First-principles data

Compound & Symmetry & Case & Functional & Remark & Result \\
\hline
AgAlTe$_{2}$ & Pmn2$_{1}$, orthorhombic & (010)-oriented surface, 8.8 Å thick film & DFT (r2SCAN) & - & EA 4.03 eV \\
BaRhPd$_{2}$Ga$_{4}$ & R-3m, rhombohedral & - & DFT-PBEsol & - & atomic volume 18.8 Å^3/atom \\
TmPt3 & Pm-3m & (111) surface, 4.7 Å film & DFT-PBEsol & doubtful & DOS within ~0.2 eV of E$_{F}$ 3.058 states/eV per atom \\
MoPt2 & Immm & (100) surface, 8.2 Å film & DFT (r2SCAN) & - & vacuum work function 4.92 eV \\
Ta2NbWC3 & R3m & - & DFT-PBEsol & - & DOS within ~0.4 eV of E$_{F}$ 0.374 states/eV per atom \\
Sr2Ir4InSb3 & C222 & Sn substituting for Sb (4-fold site), 1 in 9 & DFT-PBEsol & - & DOS within ~0.4 eV of E$_{F}$ 0.566 states/eV per atom \\
Sc$_{4}$PAsSb$_{2}$ & P2/m, monoclinic & Se$_\text{As}$ defect, 1 out of 4 & DFT (LDA) & - & DOS within ~0.4 eV of E$_{F}$ 0.261 states/eV per atom \\
Ca$_{4}$Pt$_{4}$SiGe$_{3}$ & R3, rhombohedral & - & DFT (r2SCAN) & - & DOS within ~0.4 eV of E$_{F}$ 0.268 states/eV per atom; arithmetic mean of the Voigt and Reuss shear moduli 15.39 GPa; Hill-averaged Young's modulus 43.54 GPa; enthalpy of mixing ΔH$_{mix}$ from the P213 end members CaPtSi and CaPtGe -3.117 meV/atom; VRH Poisson's ratio 0.414; isotropic aggregate V$_{P}$ 3.764 km s⁻¹ \\